cubic cesium yttrium silver fluoride (Cs₂YAgF₆) in Fm3̄m, +4.5% biaxial strain in the (110) plane, other dimensions held / r2SCAN / lowest optical phonon at the zone centre (negative if imaginary): 35.65 cm⁻¹ / mean electronic relative permittivity: 2.293 / long-wavelength refractive index (mean over directions): 1.514
tetragonal ordered Ca₀.₅Sr₀.₅HfO₃ in P4/mmm, at 3 GPa / PBE / lowest optical phonon at the zone centre (negative if imaginary): -129.9 cm⁻¹
monoclinic Y₃Na₃Se₅S in Cm, at 2 GPa / PBEsol / lowest optical phonon at the zone centre (negative if imaginary): 80.97 cm⁻¹ / mean electronic relative permittivity: 6.258 / long-wavelength refractive index (mean over directions): 2.502
tetragonal hafnium tin sulfide (HfSnS₄) in P4̄m2 / PET-OMat-S (machine-learned potential) / lowest optical phonon at the zone centre (negative if imaginary): 56.35 cm⁻¹
Ga4PAs3 in R3m / GFN1-xTB (tight binding) / lowest optical phonon at the zone centre (negative if imaginary): 42.89 cm⁻¹
ilmenite zinc tin trioxide, +3% biaxial strain in the (0001) plane / PET-OMat-S (machine-learned potential) / lowest optical phonon at the zone centre (negative if imaginary): 93.27 cm⁻¹
Co2PdNi in Cmmm / MACE-MPA-0 (machine-learned potential) / lowest optical phonon at the zone centre (negative if imaginary): 60.04 cm⁻¹
hexagonal intermetallic YGa₂ in P6/mmm, +1.5% uniaxial strain along [0001] / r2SCAN (remark: doubtful: two programs disagree under PBEsol) / lowest optical phonon at the zone centre (negative if imaginary): 27.30 cm⁻¹
Hf3Fe6Sn2C in P-3m1 / PET-OMat-S (machine-learned potential) / lowest optical phonon at the zone centre (negative if imaginary): -289.9 cm⁻¹
hexagonal MoSSe in P6̄m2, +0.5% uniaxial strain along [0001] / GFN1-xTB (tight binding) (remark: doubtful: it relaxed to a cell whose proportions differ from the given one's by over 8%) / lowest optical phonon at the zone centre (negative if imaginary): 18.68 cm⁻¹
wurtzite GaSb in P63mc, -1% biaxial strain in the (0001) plane / PBEsol / lowest optical phonon at the zone centre (negative if imaginary): 37.25 cm⁻¹
cubic strontium magnesium iron hydride (SrMgFeH₆) in F4̄3m / SevenNet-0 (machine-learned potential) / lowest optical phonon at the zone centre (negative if imaginary): -488.7 cm⁻¹